Computed values

La10Sn4O3 [I4/mmm, tetragonal]; DFT (r2SCAN) (remark: metallic, and in good metals electrons carry most of the heat); Wiedemann–Franz estimate of κ_e at T = 300 K 8.7 W/(m K); bulk modulus divided by modulus of rigidity 2.14; longitudinal acoustic velocity 4.05 km/s; transverse elastic wave velocity v_t 2.17 km/s; v_m 2.42 km/s; Θ_D 239 K; minimal lattice thermal conductivity (k_min) 0.51 W/(m K)
Sc3Ru2Pt [P4/mmm, tetragonal]; DFT (r2SCAN) (remark: metallic, and in good metals electrons carry most of the heat); Wiedemann–Franz estimate of κ_e at T = 300 K 110 W/(m K); bulk modulus divided by modulus of rigidity 2.32; longitudinal acoustic velocity 5.23 km/s; transverse elastic wave velocity v_t 2.74 km/s; v_m 3.06 km/s; Θ_D 357 K; minimal lattice thermal conductivity (k_min) 0.91 W/(m K)
TaNi4Cu [F-43m, cubic]; DFT (r2SCAN) (remark: metallic, and in good metals electrons carry most of the heat); Wiedemann–Franz estimate of κ_e at T = 300 K 23 W/(m K); bulk modulus divided by modulus of rigidity 2.16; longitudinal acoustic velocity 5.78 km/s; transverse elastic wave velocity v_t 3.09 km/s; v_m 3.45 km/s; Θ_D 452 K; minimal lattice thermal conductivity (k_min) 1.3 W/(m K)
ErPtGe [Pnma, orthorhombic]; DFT (r2SCAN) (remark: metallic, and in good metals electrons carry most of the heat); Wiedemann–Franz estimate of κ_e at T = 300 K 22 W/(m K); bulk modulus divided by modulus of rigidity 2.28; longitudinal acoustic velocity 4.14 km/s; transverse elastic wave velocity v_t 2.18 km/s; v_m 2.44 km/s; Θ_D 273 K; minimal lattice thermal conductivity (k_min) 0.67 W/(m K)
La2MgAl7 [P-4m2]; DFT (r2SCAN) (remark: metallic, and in good metals electrons carry most of the heat); Wiedemann–Franz estimate of κ_e at T = 300 K 19 W/(m K); bulk modulus divided by modulus of rigidity 2.05; longitudinal acoustic velocity 5.49 km/s; transverse elastic wave velocity v_t 2.98 km/s; v_m 3.33 km/s; Θ_D 355 K; minimal lattice thermal conductivity (k_min) 0.82 W/(m K)
LiPtAl2 [Fm-3m]; DFT (r2SCAN) (remark: metallic, and in good metals electrons carry most of the heat); Wiedemann–Franz estimate of κ_e at T = 300 K 120 W/(m K); bulk modulus divided by modulus of rigidity 1.98; longitudinal acoustic velocity 5.45 km/s; transverse elastic wave velocity v_t 3.00 km/s; v_m 3.34 km/s; Θ_D 414 K; minimal lattice thermal conductivity (k_min) 1.1 W/(m K)
Zr2NiP [P21/m, monoclinic]; DFT (r2SCAN) (remark: metallic, and in good metals electrons carry most of the heat); Wiedemann–Franz estimate of κ_e at T = 300 K 17 W/(m K); bulk modulus divided by modulus of rigidity 1.78; longitudinal acoustic velocity 6.47 km/s; transverse elastic wave velocity v_t 3.67 km/s; v_m 4.08 km/s; Θ_D 475 K; minimal lattice thermal conductivity (k_min) 1.2 W/(m K)
SnTaS2 [P63/mmc, hexagonal]; DFT (r2SCAN) (remark: metallic, and in good metals electrons carry most of the heat); PBEsol+SOC carrier thermal conductivity LσT at 300 K 26 W/(m K); bulk modulus divided by modulus of rigidity 2.37; longitudinal acoustic velocity 4.16 km/s; transverse elastic wave velocity v_t 2.16 km/s; v_m 2.42 km/s; Θ_D 261 K; minimal lattice thermal conductivity (k_min) 0.62 W/(m K) [experimental value: Debye temperature 176 K (effective lattice temperature seen by Sn, high-temperature region, 119Sn Mössbauer recoil-free fraction)]